First-principles data

Si(110), with one H on each top Si atom, reaction Si-H* + GeCl4 → Si-GeCl3* + HCl, 1.25 nm² cell
functional: r2SCAN+rVV10
length of the new Ge-Si bond in the product: 2.43 Å